DFT results

We ran r2SCAN meta-GGA on Sc4ZrLi5 [P4/mmm] and found that its formation energy per atom is 0.26 eV per atom. We ran PET-OMAD-S+D3(BJ) (machine-learned potential) on MgHgBeS3 [No. 156] and found that its formation energy per atom is -0.86 eV per atom. When IrAsF6 [No. 148] is calculated with SevenNet-0 (machine-learned potential), the formation energy per atom is -1.58 eV per atom. We ran DFT (PBEsol) on TaNb2Si3Ge3 [No. 5] and found that its formation energy per atom is -0.50 eV per atom.